Computed values

Compound & Symmetry & System & Method & Remark & Result \\
\hline
PtSnTe & Pca2$_{1}$, No. 29 & - & r²SCAN+SOC & doubtful: the gap is so narrow that the bands may be crossed or inverted & calculated direct gap E$_{g}$,dir 0.169 eV \\
MnFe$_{4}$ & I4/mmm, No. 139 & - & r²SCAN-L & - & atomic volume 11 Å³ per atom \\
Ti$_{4}$ZnN$_{3}$ & P6$_{3}$/mmc, No. 194 & - & LDA & - & heat of formation -1.9 eV/atom \\
cubic perovskite CsVF$_{3}$ & - & - & PBEsol & - & calculated width of the largest electronic gap close to E$_{F}$ 1.470 eV; calculated electronic gap between occupied and empty levels 1.470 eV \\
WReTe4 & P-1 & sheet, 2 layers & OFR2 & - & vacuum work function 4.4 eV \\
Pb$_{4}$S$_{3}$Te & Amm2, No. 38 & neutral v$_{Pb}$ defect (site 1 of 3), 32-atom supercell, referenced to the pure elements & PET-OMat-S (machine-learned potential) & - & E$_{f}$ 1.7 eV \\
Mg$_{3}$Ag$_{2}$Ga$_{9}$ & Immm, No. 71 & - & PET-OMAD-S (machine-learned potential) & - & Hill-averaged shear modulus G$_{H}$ 12.28 GPa; VRH-averaged elastic modulus E 34.54 GPa; Poisson's ratio ν$_{H}$ in the Hill approximation 0.407 \\
Ba$_{3}$NiO$_{4}$ & R$\bar{3}$c, No. 167 & - & BEEF-vdW & - & highest spin magnetic moment among all atomic sites 1.267 Bohr magnetons \\
YLuO$_{3}$ & R3c, No. 161 & (11$\bar{2}$0) surface plane, 5.7 Å thick film & r2SCAN & - & conduction band minimum below the vacuum level 1.7 eV \\
K$_{2}$ZnO$_{2}$ & Ibam, No. 72 & - & r2SCAN & - & length of lattice vector a 5.953 Å; cell length b 10.44 Å; lattice constant c 5.373 Å \\
Sr$_{2}$Zn$_{3}$As$_{2}$O$_{2}$ & I4/mmm, No. 139 & (1 0 0) surface plane, 4.1 Å thick film & r2SCAN & - & calculated VBM–CBM gap 0.9 eV \\
SrPdSb & I4$_{1}$md, No. 109 & (1 0 0) surface plane, 4.5 Å thick film & r²SCAN+SOC & doubtful & density of states within about 0.2 eV of the Fermi energy 0.517 states/eV per atom \\
Ir3Se2Te4 & C2/m & (100) surface, 9.7 Å film & r2SCAN & - & vacuum work function 4.9 eV \\
La4PdNi & P4/mcc & - & r2SCAN & doubtful: it includes the strain energy of another functional's geometry & heat of formation -0.3 eV/atom \\
GaAl$_{6}$BN$_{8}$ & F$\bar{4}$3m, No. 216 & neutral v$_{N}$ defect (next to 3 Al and 1 Ga), 32-atom supercell & r2SCAN & - & average outward relaxation of the first-neighbor shell around the defect -0.067 Å; largest host-atom relaxation distance 0.163 Å \\
Rb$_{2}$CdFCl$_{3}$ & Immm, No. 71 & (0 1 0) surface plane, 12.9 Å thick film & r2SCAN & - & VBM depth below vacuum 6.5 eV \\